Simulation summary

According to r2SCAN, Sr8AgIn2 (space group No. 12) has a theoretical E_g of 0.00 eV. At the HSE06 level, Ca2TaWO6 (space group No. 11) shows a theoretical E_g of 1.65 eV. At the r2SCAN+rVV10 level, K2TeBr4 (space group No. 139) shows a theoretical E_g of 1.89 eV. At the HSE06 level, Cs2AgCl2F2 (space group Cmce) shows a theoretical E_g of 2.05 eV.